DFT results

| Compound | Space group | Method | Remark | Result |
|---|---|---|---|---|
| Rb₂PdSeS | C2/m | DFT (PBEsol) | - | B0 32 GPa |
| ordered HfTa₁.₅Nb₀.₅N₃ | P6̄m2 | DFT (r2SCAN) | - | average volume per atom 10.9 A^3/atom |
| Pd-Cu-Zn compound Pd₂CuZn | C2/m | RPA@PBEsol | doubtful: it includes the strain energy of another functional's geometry | ΔHf -0.31 eV atom⁻¹ |
| vanadium gallium oxide (V₃GaO₈) | Cm | DFT (r2SCAN) | - | total magnetic moment per atom 0.17 μB/atom |